Simulation summary

## hexagonal LuCuSn (P63mc, #186), (10-10)-plane biaxial strain: -0.8%
DFT-r2SCAN results
N(E) within ~0.2 eV of EF: 0.130 states/eV per atom
E(ε) − E(0): 1.750 meV/atom
direction-averaged in-plane stress σip (positive for tension): -1.364 GPa

## FeCoTe2, 2D sheet
DFT-PBE results
remark: doubtful
N(E) within ~0.2 eV of EF: 0.679 states/eV per atom

## tetragonal BaPd2PGe (P4mm, #99)
DFT-PBEsol results
N(E) within ~0.2 eV of EF: 0.439 states/eV per atom
isotropic shear modulus μ (Hill approximation): 44.73 GPa
VRH Young's modulus: 114.8 GPa
C11: 151.4 GPa
C12: 60.54 GPa
C13: 60.75 GPa

## tetragonal Mg4CuO5 (I4/mmm, #139), (001)-plane biaxial strain: +2%
DFT (LDA) results
N(E) within ~0.2 eV of EF: 0.303 states/eV per atom
E(ε) − E(0): 7.021 meV/atom
direction-averaged in-plane stress σip (positive for tension): 5.819 GPa

## trigonal ZrMoSe2Te2 (P3m1, #156), at the lattice parameters of WMoSe2Te2
PBE+D3(BJ) results
N(E) within ~0.2 eV of EF: 0.574 states/eV per atom

## trigonal MgAl2CGe (P3m1, #156), under an applied pressure of 3 GPa
TPSS results
N(E) within ~0.2 eV of EF: 0.190 states/eV per atom

## tetragonal PtNiGe (I-4m2, #119), (001)-plane biaxial strain: -2.25%
PW91 results
N(E) within ~0.2 eV of EF: 0.367 states/eV per atom
mean magnitude of the group velocity on the Fermi surface: 7.957 10⁵ m/s

## HfSc3N4 (Pm-3m), +3% uniaxial strain along [001]
DFT-PBE results
N(E) within ~0.2 eV of EF: 0.150 states/eV per atom
E(ε) − E(0): 10.99 meV/atom
uniaxial stress (+ tensile, − compressive): 9.788 GPa

## trigonal vanadium diselenide (P-3m1, #164)
DFT (LDA) results
N(E) within ~0.2 eV of EF: 0.802 states/eV per atom
mean magnitude of the group velocity on the Fermi surface: 3.042 10⁵ m/s
maximum spin magnetic moment on a single atom: 0.000 μB

## cubic LuBr2 (Fm-3m, #225)
DFT-PBE results
N(E) within ~0.2 eV of EF: 0.864 states/eV per atom
mean magnitude of the group velocity on the Fermi surface: 3.708 10⁵ m/s

## monoclinic AgCuS2 (P21/c, #14)
PBE+D3 results
N(E) within ~0.2 eV of EF: 0.395 states/eV per atom

## rhombohedral Mo3Sb2 (R-3m, #166), under an applied pressure of 3 GPa
DFT-PBE results
N(E) within ~0.2 eV of EF: 0.768 states/eV per atom